Calculated properties

compound & space group & case & experimental value & theory & remark & ionization potential [eV] \\
\hline
SbBiSeTe$_2$ & R3m, #160 & isolated sheet, layer count 1 & - & PBE+D3(BJ) & doubtful & 5.09 \\
Sb$_2$Se$_2$Te & - & isolated sheet, biaxial strain ε$_∥$ = -1.6% & - & DFT-HSE06 & doubtful & 5.34 \\
CdZnCl$_4$ & - & isolated sheet & - & PBE+D4+U & - & 7.90 \\
Mo$_2$S$_3$Te & Cm, #8 & isolated sheet, 2 layers thick & - & DFT (LDA) & doubtful & 6.13 \\
In$_3$AlP$_4$ & Cm, #8 & (010) slab, d$_{slab}$ = 10.3 Å & - & DFT-PBE & - & 5.33 \\
silver cobalt oxide & R$\bar{3}$m, #166 & (11$\bar{2}$0) slab, d$_{slab}$ = 8.5 Å & - & r²SCAN0 & doubtful: the step to a band edge, which was taken from another method's bands, may not hold here & 6.29 \\
Ba2PCl & R-3m & (11-20) surface, 9.2 Å film & - & DFT-PBEsol & - & 2.99 \\
α-alumina & R$\bar{3}$c, #167 & (0001) slab, d$_{slab}$ = 8.7 Å & - & DFT-PBE & - & 6.51 \\
Hg$_2$SSe & P3m1, #156 & (11$\bar{2}$0) slab, d$_{slab}$ = 4.3 Å & - & PBEsol+D3 & - & 5.74 \\
Ge$_2$BiSbTe$_5$ & Cm, #8 & (010) slab, d$_{slab}$ = 6.2 Å & - & DFT-PBEsol & - & 4.53 \\
In$_5$GaSe$_6$ & Cm, #8 & isolated sheet, 2 layers thick & - & r²SCAN+D3(BJ) & doubtful & 5.95 \\
gallium selenide & - & isolated sheet & - & PBE+D3(BJ) & - & 5.83 \\
Cd$_5$S$_4$Se & Imm2, #44 & (100) slab, d$_{slab}$ = 4.2 Å & - & HSE06@PBE & - & 6.57 \\
K2S & Fm-3m & (111) surface, 17.2 Å film & - & DFT-r2SCAN & - & 3.33 \\
GeSi2N4 & P21/m & (010) surface, 4.4 Å film & - & DFT-HSE06 & - & 6.65 \\
aluminum nitride & - & (11$\bar{2}$0) slab, d$_{slab}$ = 11.0 Å & AlN (P63mc): ionisation energy = 9.5 eV (air-exposed epitaxial film, unchanged after sputter and anneal, synchrotron ARUPS) & LAK & - & 6.07 \\
hexagonal Na3Bi & P63/mmc & (0001) surface, 4.8 Å film & - & DFT-PBE & - & 2.75 \\
AgCrSeTe & R3m, #160 & (11$\bar{2}$0) slab, d$_{slab}$ = 4.3 Å & - & DFT-PBEsol & - & 5.27 \\
NbOI2 & C2 & sheet, 1 layer & - & HSE06@PBE & - & 5.51 \\
ZrTiO4 & P21 & (100) surface, 9.7 Å film & - & DFT (LDA) & - & 7.55 \\
CaPbB4C4 & I422 & (100) surface, 10.8 Å film & - & HSE06@PBE & - & 4.85 \\
SiSn & Pmma & (001) surface, 6.0 Å film, hydrogen-capped & - & DFT-PBE & - & 4.93 \\
SnSiO$_4$ & Cmmm, #65 & (010) slab, d$_{slab}$ = 6.5 Å & - & PBEsol+D3 & - & 7.57 \\
ZrV$_2$O$_6$H$_2$ & P$\bar{3}$m1, #164 & isolated sheet, 2 layers thick & - & PBE+D3(BJ) & - & 7.83 \\
LuInO$_3$ & R$\bar{3}$, #148 & (10$\bar{1}$1) slab, d$_{slab}$ = 9.2 Å & - & r²SCAN+D3(BJ) & - & 5.26 \\
GeSi$_3$C$_3$Sn & P3m1, #156 & (11$\bar{2}$0) slab, d$_{slab}$ = 6.7 Å & - & revPBE & - & 4.35 \\
sodium metathioborate & P2$_1$/c, #14 & (010) slab, d$_{slab}$ = 8.2 Å & - & RPBE & - & 5.07 \\
Sn$_3$Ge$_5$S$_4$Se$_4$ & Pm, #6 & isolated sheet, layer count 1 & - & DFT (LDA) & doubtful & 5.06 \\
In2NAs & P3m1 & (11-20) surface, 5.8 Å film & - & AM05 & - & 4.80 \\
CdHgS$_2$ & - & (11$\bar{2}$0)-oriented slab, thickness ≈ 8 Å, Se substituted for the outermost S & - & DFT-PBEsol & - & 5.74 \\
Si$_2$AsP & - & isolated sheet & - & revPBE & doubtful & 5.55 \\
NaO$_3$Cl & P2$_1$/m, #11 & (001) slab, d$_{slab}$ = 12.4 Å & - & vdW-DF-C09 & - & 6.60 \\